First-principles data

Crystal	Symmetry	Case	Method	Density of states within about 0.4 eV of the Fermi level [states/eV per atom]	Spin polarisation near the Fermi level [%]	Net spin moment of the cell [μB]	Largest spin moment on one atom [μB]
V2TiHf2S10	#164	niobium incorporated on the vanadium sublattice (Nb_V), 1/6 substitution	r²SCAN+rVV10	0.290	80.32	6.001	1.446